Calculated properties

Task: estimate the HSE06 result for H interstitial in an electrode/dielectric/electrode stack of (010)-oriented monoclinic HfO₂ between TiN(001) (in the electrode, 3.1 Å from interface 1, 9.4×10¹³ cm⁻²) (remark: one site in one model; only its sign was checked against measurements).
Answer: electron injection barrier shift (positive = EWF increase) 0.02 eV